Calculations on the etch step *TiF3 + HF(g) → *TiF3-F + H (on 1 OH) (HF splitting its H-F bond; once the site has reacted with 3 HF) on clean (001) surface of anatase TiO2 (1.28 nm² cell) with RPBE//r2SCAN+rVV10 (remark: not checked against measurements; the surface is metastable, as it has a lower form) yield an intrinsic barrier from the adsorbed state of 0.19 eV, a TS energy relative to separated reactants of 0.03 eV and an energy barrier for the back reaction of 0.18 eV.
With r2SCAN on r2SCAN+rVV10 geometries, we obtain for the adsorbed product of the step N-SiH(NMe2)2* + H → N-Si(NMe2)2* + H2 (earlier: SiH(NMe2)3 binds at N-H and loses NMe2 as HNMe2) on β-Si3N4(0001) termination carrying 6.0 NH2 + 6.0 NH per nm² (coverage 0.67 per nm²) (remark: the product may have lower forms) a ΔVL on adsorption with respect to the adsorbate-free substrate of 0.04 eV.